| crystal | case | functional | remark | quadrupole coupling C_Q of ¹¹⁵In [MHz] |
|---|---|---|---|---|
| amorphous In-Ga-Zn-O (In:Ga:Zn = 1:1:4) | In atom (bonded to 5 O; 2.52 Å from the defect) at interstitial H (charge -1; as a hydroxyl; nearest metals Zn at 2.5 Å, In at 2.5 Å, Zn at 2.6 Å, Zn at 2.6 Å and In at 2.7 Å) | HSE06 on r2SCAN geometries | such values missed their lab check, which had only other elements; a learned potential made the glass; it may ionize in a larger cell; metals trap two of the electrons, and in HSE06 such forms are almost never as stable as charge +1; includes a lasting rearrangement of the glass | -93 |